{"formula": "CuTaAl₆ intermetallic", "sg": "P4/mmm", "case": "keeping the TiTaAl₆ lattice", "xc": "vdW-DF-C09", "density of states within about 0.2 eV of the Fermi energy [states/eV per atom]": 0.506}
{"formula": "TiRhPdAg intermetallic", "sg": "Pmmm", "xc": "DFT-r2SCAN", "density of states within about 0.2 eV of the Fermi energy [states/eV per atom]": 0.324, "mean carrier speed at the Fermi energy [10⁵ m/s]": 3.002}
{"formula": "Zr3S3Se2Te", "sg": "P3m1", "xc": "DFT (LDA)", "density of states within about 0.2 eV of the Fermi energy [states/eV per atom]": 0.195, "shear modulus (VRH average) [GPa]": 26.01, "Hill Young's modulus E_H [GPa]": 63.76, "C11 [GPa]": 116.7, "C12 [GPa]": 24.39, "C13 [GPa]": 12.56}
{"formula": "La3SnC", "sg": "I4mm", "xc": "DFT-PBEsol", "density of states within about 0.2 eV of the Fermi energy [states/eV per atom]": 0.753, "Drude plasma energy ħω_p averaged over directions [eV]": 2.952, "free-carrier plasma energy in the ab plane [eV]": 3.023, "c-axis Drude plasma frequency [eV]": 2.804, "product of resistivity and electron mean free path, averaged over directions [10⁻¹⁶ Ω m²]": 20.73, "basal-plane resistivity scaling figure of merit (ρ_0λ) [10⁻¹⁶ Ω m²]": 20.44}